Formula; Symmetry; Method; Result
LiSrSeBr; No. 166; r2SCAN+rVV10 shifted to the HSE06 gap; "ordinary refractive index at 589 nm 2.02; index of refraction along c at a wavelength of 589 nm 2.00"
C6H12O14P2Zn; No. 2; r2SCAN+rVV10 shifted to the HSE06 gap; "n at 589 nm along the indicatrix axis 41° from the crystallographic c axis 1.54; refractive index for 589 nm light polarised at an angle of 44° to the a-axis 1.66; 589 nm refractive index along an indicatrix axis inclined at 23° to b 1.78"
C4H7KO6; No. 9; r2SCAN+rVV10 shifted to the HSE06 gap; "index of refraction for b-polarized light (589 nm) 1.54; refractive index for 589 nm light polarised at an angle of 11° to the a-axis 1.57; n at 589 nm along the indicatrix axis 21° from the crystallographic c axis 1.57"
Rb2IrF6; P-3m1; r2SCAN shifted to the HSE06 gap; "ordinary refractive index at 589 nm 1.68; index of refraction along c at a wavelength of 589 nm 1.58"
CaV2O4; No. 20; r2SCAN+U shifted to the HSE06 gap; "refractive index n along [100] at λ = 589 nm 2.23; index of refraction for b-polarized light (589 nm) 2.22; index of refraction along c at a wavelength of 589 nm 2.69"
Ca2LaCu2GaO7; No. 46; r2SCAN shifted to the HSE06 gap; "refractive index n along [100] at λ = 589 nm 2.00; index of refraction for b-polarized light (589 nm) 2.46; index of refraction along c at a wavelength of 589 nm 2.43"
C11H7N; No. 4; r2SCAN+rVV10 shifted to the HSE06 gap; "refractive index n along [100] at λ = 589 nm 1.76; index of refraction for b-polarized light (589 nm) 2.10; n(589 nm, E ⊥ ab) 2.21"
Ac2NpPuN6; No. 14; r2SCAN shifted to the HSE06 gap; "589 nm index of refraction with vibration direction nearly normal to (001) 3.18; index of refraction for b-polarized light (589 nm) 3.32; refractive index for 589 nm light polarised at an angle of 4° to the a-axis 3.53"
Rb2Y2US6; No. 12; r2SCAN+rVV10 shifted to the HSE06 gap; "n(589 nm, E ⊥ ab) 1.99; refractive index for 589 nm light polarised at an angle of 5° to the a-axis 2.15; 589 nm refractive index along an indicatrix axis inclined at 5° to b 2.16"
Tl2CuCl3F; No. 65; r2SCAN shifted to the HSE06 gap; "refractive index n along [100] at λ = 589 nm 1.98; index of refraction for b-polarized light (589 nm) 2.19; index of refraction along c at a wavelength of 589 nm 2.17"
Rb3Y2PuTe6; No. 12; r2SCAN+rVV10 shifted to the HSE06 gap; "589 nm index of refraction with vibration direction nearly normal to (001) 2.37; 589 nm refractive index along an indicatrix axis inclined at 32° to b 2.62; refractive index for 589 nm light polarised at an angle of 32° to the a-axis 2.63"
C12H13FO4; P21; r2SCAN+rVV10 shifted to the HSE06 gap; "refractive index for 589 nm light polarised at an angle of 45° to the a-axis 1.56; index of refraction for b-polarized light (589 nm) 1.73; n at 589 nm along the indicatrix axis 33° from the crystallographic c axis 1.82"